Calculated properties

HgK6O2 (space group P-31m) | r²SCAN+rVV10 | states at the Fermi level 0.36 per eV per atom
AgZn3 (space group P63/mmc) | DFT (r2SCAN) | permittivity at 633 nm (ε1) -1.3 | permittivity at 633 nm (ε2) 26
Ca3Si4Sr (space group Pmm2) | DFT (r2SCAN) | plasma frequency 2.46 eV | rms Fermi velocity 4.03 ×10⁵ m/s | resistivity times mean free path 35.7 ×10⁻¹⁶ Ω m² | lowest plasma frequency 1.63 eV | highest plasma frequency 3.07 eV | resistivity times mean free path along best axis 23.9 ×10⁻¹⁶ Ω m²
FeLa2MgY (space group P4/mmm) | DFT (r2SCAN) | field gradient Vzz (La) 23.5 ×10²¹ V/m² | field gradient's asymmetry (La) 0.51 | quadrupole coupling size (La) 117 MHz | highest NQR line (La) 24.4 MHz | field gradient Vzz (Y) -10.2 ×10²¹ V/m² | field gradient's asymmetry (Y) 0.00
Ag2Zn3Al2 (space group C2/m) | DFT (r2SCAN) | interband ε2 (3 eV) 11 | interband ε2 (5 eV) 2.6
MgSrZn2 (space group P63/mmc) | DFT (r2SCAN) | states at the Fermi level 0.49 per eV per atom
RaGdAgSe3 (space group Cmcm) | r²SCAN+rVV10 | energy above hull 0.0 meV/atom | cohesive energy 4.65 eV/atom | density 7.22 g/cm³ | formation energy with spin-orbit coupling -1.771 eV/atom
CaRh4Sb2 (space group P42/mnm) | DFT (r2SCAN) | reflectance (450 nm) 54 % | reflectance (550 nm) 60 % | reflectance (633 nm) 64 % | reflectance (650 nm) 63 %
GeLa4NSi (space group Cmcm) | DFT (r2SCAN) | electrons per atom (filled shells, Ge 4p) 3.1 | band centre from the Fermi level (filled shells, Ge 4p) -1.64 eV | electrons per atom (filled shells, Si 3p) 3.1 | band centre from the Fermi level (filled shells, Si 3p) -1.71 eV | electrons per atom (filled shells, N 2p) 3.8 | band centre from the Fermi level (filled shells, N 2p) -3.28 eV
Br6SbY (space group C2) | DFT (r2SCAN) | r2SCAN gap without the coupling 3.30 eV
Ba2O6PaZn (space group Fm-3m) | hybrid DFT (HSE06) | sizes of the largest moments within atomic spheres (O) 0.15 μB
C18H32Cl2N12O4Zn (space group P-1) | r²SCAN+rVV10 | shear modulus 3.9 GPa | Young's modulus 10.6 GPa | Poisson ratio 0.36 | density 1.55 g/cm³ | hydrostatic bulk modulus 12.1 GPa | universal anisotropy index 3.3